Simulation summary

Formula, Space group, Case, Functional, "Adhesion work with the silver (111) surface predicted by a machine-learned interatomic potential on its own optimized geometry, without DFT optimization [J m-2]"
hexagonal Lu3Pt5 intermetallic, P-62m, partner: Ag(111), "a learned potential, on a structure that it relaxed and DFT didn't", 2.46